DFT results

We ran r²SCAN+rVV10 on HCl adsorbate on α-quartz SiO₂(0001) with 9.7 F atoms nm⁻² (molecular adsorption, coverage 0.70 nm⁻²) and found that its deformation energy of the surface is 0.02 eV, its deformation energy of the adsorbate is 0.00 eV, its interaction energy of the deformed adsorbate and surface is -0.24 eV, its nonlocal dispersion term of the adsorption energy is -0.10 eV, its zero-point energy change on adsorption is 0.03 eV and its highest harmonic wavenumber of the adsorbate is 2937 cm-1. We ran r2SCAN on a Zn atom (bonded to 5 O; 2.87 Å from the defect) at interstitial H (charge -1; as H on metal; nearest metals In at 1.8 Å, Ga at 2.7 Å, Zn at 2.9 Å, Ga at 2.9 Å and In at 2.9 Å) in amorphous InGaZnO4 (cooled at 3 K/ps) (remark: not checked against measurements; a learned potential made the glass; usually not the lowest form at this charge; includes a lasting rearrangement of the glass; without the cell's charged background, about 0.2 eV higher per unit of positive charge; with the core hole its sign may differ) and found that its initial-state Zn 1s binding-energy shift (relative to its element's mean in the defect-free film) is 0.12 eV and its initial-state Zn 1s binding-energy shift (relative to the same atom without the defect) is 0.14 eV. We ran r²SCAN+rVV10 on a C atom (in C2HF3O2; bonded to 2 O and C, and to Si of the surface) of reacted CF3COOH (inserted into a surface Si-Si bond) on 2×1-reconstructed Si(100) slab with both atoms of every dimer singly Cl-terminated (surface coverage 0.85 nm⁻²) (remark: other products may be lower) and found that its shortest bond length C-O is 1.39 Å, its longest bond length C-O is 1.42 Å, its bond length C-C is 1.53 Å, its bond length C-Si (to the surface) is 1.93 Å and its height above the adsorbate-free surface's top heavy atom is -0.5 Å. When the etch step *HfF4 + HF(g) → *HfF4-F + H (on 1 O) (HF splitting its H-F bond) on amorphous HfO2 with 6.7 F per nm² (at a site where one Hf atom starts bonded to O at 1.96, O at 2.03, O at 2.03, F at 2.16, F at 2.18, F at 2.25, F at 2.43 Å, 1.19 nm² cell) is calculated with RPBE//r²SCAN+rVV10 (remark: not checked against measurements; a barrierless path may exist; a higher saddle may lie on the way; one patch of a glass that a learned potential made; one site of one small amorphous model; the saddle covers only a later part of the step; the surface is metastable, as it has a lower form), the activation barrier (from the adsorbed state) is 0.48 eV and the transition-state energy (relative to the separated reactants) is -0.16 eV.